Compound  Space group  System  Method  Refractive index at 589 nm with excitons  observed
InLuO3  Imma  -  HSE06+BSE  2.092  -
BeZnTe2  R3m  +1.5% biaxial strain in the (0001) plane  HSE06+BSE  3.196  -
ordered Mg0.5Zn0.5O  Pmn2_1  -  HSE06+BSE  1.936  -
ScAl3N4  Pm  +3% biaxial strain in the (100) plane, other dimensions held  HSE06+BSE  2.436  -
carbon  Fd-3m  +3% [110]/[001] shear strain  HSE06+BSE  2.519  unstrained C (diamond, Fd-3m): refractive index 2.417 (average index)
Zn3BeS3Se  R3m  -  HSE06+BSE  2.625  -
KZrSbO5  C2/c  -  HSE06+BSE  1.987  -
GaBiO3  Cm  ε_biax = -1% in the (001) plane  HSE06+BSE  2.408  -